near-interface N_O in an a-SiO<sub>2</sub>/a-InGaZnO<sub>4</sub> stack, 2.5 Å into the amorphous InGaZnO4 from interface 1, at a site bonded to 1 Ga + 1 In + 1 Zn, Fermi level at the VBM of amorphous InGaZnO4, against N2 molecules and O2 molecules / HSE06 hybrid DFT (remark: one site in one model; a nearby site is lower; a lower state of another sort isn't counted; includes a wider rearrangement of the stack; not converged with the cell's size; an unsure charge correction; not checked against measurements) / formation energy (charge +4) -2.33 eV
MFM capacitor at 0 V (ferroelectric: Pca21 HfO<sub>2</sub> (001), both electrodes: Ni-terminated NiSi<sub>2</sub> (001)), t<sub>FE</sub> = 8 cation layers, NiSi<sub>2</sub> (fluorite type) strained to match the FE, single domain, abrupt electrode/FE interfaces, P = 0 for cubic fluorite / r²SCAN+rVV10 (remark: the same calculation in HSE06 missed its lab check; the electrode is strained by up to 6.7%) / hole barrier (interface that the polarization points toward) 1.76 eV